Computed values

When conduction-band electrons in orthorhombic Sr2ScInS5 (space group Cmc21, #36) is calculated with r2SCAN + SOC, the Seebeck coefficient at 900 K (doping 1e+18 per cm³) is -612 μV/K, the Seebeck coefficient at 900 K (doping 1e+19 per cm³) is -414 μV/K, the Seebeck coefficient at 900 K (doping 1e+20 per cm³) is -223 μV/K and the Seebeck coefficient at 900 K (doping 1e+21 per cm³) is -67 μV/K.
When hole-type charge carriers in triclinic In2SiS3 (space group P-1, #2) is calculated with HSE06 + SOC, the Seebeck coefficient at 900 K (doping 1e+18 per cm³) is 685 μV/K, the Seebeck coefficient at 900 K (doping 1e+19 per cm³) is 487 μV/K, the Seebeck coefficient at 900 K (doping 1e+20 per cm³) is 292 μV/K and the Seebeck coefficient at 900 K (doping 1e+21 per cm³) is 113 μV/K.
When holes in Cd3Zn2TeSe4 (space group Imm2) is calculated with r2SCAN + SOC (remark: The undoped crystal's own electrons and holes change the coefficient by 10 μV/K or more up to 10¹⁸ per cm³ at 900 K, and the second set's often at heavier doping and lower temperature too. Those values hang on the gap, and on giving electrons and holes the same relaxation time. r2SCAN usually makes a gap too narrow. HSE06 gives these bands a gap of 1.21 eV), the Seebeck coefficient at 900 K (doping 1e+18 per cm³) is 485 μV/K, the Seebeck coefficient at 900 K (doping 1e+19 per cm³) is 410 μV/K, the Seebeck coefficient at 900 K (doping 1e+20 per cm³) is 215 μV/K and the Seebeck coefficient at 900 K (doping 1e+21 per cm³) is 50 μV/K.
We ran r2SCAN + SOC on conduction-band electrons in rhombohedral AgScSeS (space group R3m, #160) (remark: The undoped crystal's own electrons and holes change the coefficient by 10 μV/K or more up to 10¹⁸ per cm³ at 900 K, and the second set's often at heavier doping and lower temperature too. Those values hang on the gap, and on giving electrons and holes the same relaxation time. r2SCAN usually makes a gap too narrow. HSE06 gives these bands a gap of 1.82 eV) and found that its Seebeck coefficient at 900 K (doping 1e+18 per cm³) is -738 μV/K, its Seebeck coefficient at 900 K (doping 1e+19 per cm³) is -551 μV/K, its Seebeck coefficient at 900 K (doping 1e+20 per cm³) is -354 μV/K and its Seebeck coefficient at 900 K (doping 1e+21 per cm³) is -167 μV/K.
When electrons in SrSn(PO4)2 (space group C2/c) is calculated with r2SCAN + SOC, the Seebeck coefficient at 900 K (doping 1e+18 per cm³) is -590 μV/K, the Seebeck coefficient at 900 K (doping 1e+19 per cm³) is -393 μV/K, the Seebeck coefficient at 900 K (doping 1e+20 per cm³) is -205 μV/K and the Seebeck coefficient at 900 K (doping 1e+21 per cm³) is -72 μV/K.
When electrons in YSc3O6 (space group P21/m) is calculated with r2SCAN + SOC, the Seebeck coefficient at 900 K (doping 1e+18 per cm³) is -642 μV/K, the Seebeck coefficient at 900 K (doping 1e+19 per cm³) is -444 μV/K, the Seebeck coefficient at 900 K (doping 1e+20 per cm³) is -248 μV/K and the Seebeck coefficient at 900 K (doping 1e+21 per cm³) is -74 μV/K.
When conduction-band electrons in orthorhombic CaAgAsO4 (space group Cmcm, #63) is calculated with HSE06 + SOC, the Seebeck coefficient at 900 K (doping 1e+18 per cm³) is -516 μV/K, the Seebeck coefficient at 900 K (doping 1e+19 per cm³) is -320 μV/K and the Seebeck coefficient at 900 K (doping 1e+20 per cm³) is -142 μV/K.
When conduction-band electrons in trigonal YBiTeO6 (space group P-31c, #163) is calculated with r2SCAN + SOC, the Seebeck coefficient at 900 K (doping 1e+18 per cm³) is -706 μV/K, the Seebeck coefficient at 900 K (doping 1e+19 per cm³) is -509 μV/K, the Seebeck coefficient at 900 K (doping 1e+20 per cm³) is -316 μV/K and the Seebeck coefficient at 900 K (doping 1e+21 per cm³) is -136 μV/K.